{"formula": "Sc₄SbS₃", "sg": "P6₃/mmc, #194", "case": "neutral S-site vacancy", "xc": "DFT (r2SCAN)", "change in total supercell magnetisation on introducing a vacancy [Bohr magnetons]": 0.00}
{"formula": "Mg3ZnTe4", "sg": "P-43m", "case": "interstitial Li", "xc": "r²SCAN+rVV10", "change in the cell's net magnetic moment due to a single lithium interstitial [Bohr magnetons]": 1}